aluminum nitride (under uniaxial strain of +1% in the [1-100] direction, other dimensions fixed) was studied in HSE06@PBE, where its theoretical band gap equals 5.41 eV. Measurements on unstrained AlN (2H, P63mc) find a band gap of 6.2 eV (300 K).
Within DFT-LDA, AuCu3-type LuGa3 is found to have a frequency of the lowest Γ-point optical mode (negative values denote imaginary frequencies) of 108.4 1/cm.